compound; symmetry; case; theory; result
MoSi2; -; (001) film, about 8 Å thick, with Al for the outermost Si; DFT-PBE; computed bandgap 0.0 eV
TiNbO₄(100) surface; I-4m2; 3.9 Å thick film; DFT (r2SCAN); "average nearest-neighbor distance 1.876 angstrom; extent of the slab's atomic coordinates along the surface normal 2.352 angstrom; smallest interatomic separation 1.798 angstrom"